DFT results

Calculations on a Ga atom (bonded to 4 O; 3.01 Å from the defect) at interstitial H (charge +1; as a hydroxyl; nearest metals Ga at 2.4 Å, Ga at 2.4 Å, Ga at 2.8 Å, Ga at 3.0 Å and Ga at 3.3 Å) in amorphous Ga2O3 with r2SCAN (remark: not checked against measurements; a learned potential made the glass; without the cell's charged background, about 0.2 eV higher per unit of positive charge; with the core hole its sign may differ) yield an initial-state Ga 1s binding-energy shift (relative to its element's mean in the defect-free film) of 0.25 eV and an initial-state Ga 1s binding-energy shift (relative to the same atom without the defect) of 0.04 eV.

With rev-vdW-DF2//r²SCAN+rVV10, we obtain for the etch step (*GeH)(*Si)2Si(OH) + HF(g) → (*GeH)(*Si)SiF(OH) + *SiH (HF breaking the Si-Si back bond) on Si0.5Ge0.5(100) in which every dimer has its Si capped by OH and its Ge by H, on alternate sides of the row (initial Si coordination: O at 1.66, Si at 2.35, Si at 2.37, Ge at 2.47 Å, lateral cell area 1.22 nm²) (remark: r2SCAN+rVV10 missed its lab check on barriers; one random arrangement of the alloy) an activation barrier (from the adsorbed state) of 1.59 eV, a transition-state energy (relative to the separated reactants) of 0.96 eV and a reverse barrier of 1.87 eV.

With rev-vdW-DF2, we obtain for SiH2I2 on Si-terminated NbSi2(10-12) with 13.7 preadsorbed Si atoms per nm² (simulation cell of 1.53 nm² in the surface plane) (remark: this method missed its lab check on clean surfaces; the layer has a lower arrangement that the search missed) an adsorption energy (negative if bound) of -0.66 eV.

Calculations on a pair made of Zr replacing Al and B replacing Al in aluminum nitride (charge 0, spin 1/2, about C1 symmetry, nucleus: Al with 4 N at 1.87 to 1.91 Å, 3.03 Å from the atom with the most spin) with r²SCAN on HSE06 geometries (remark: the isotropic part lacks core polarization) yield an isotropic ²⁷Al hyperfine coupling a of 39.8 MHz and an axial ²⁷Al hyperfine coupling b (A∥ = a + 2b) of 0.48 MHz.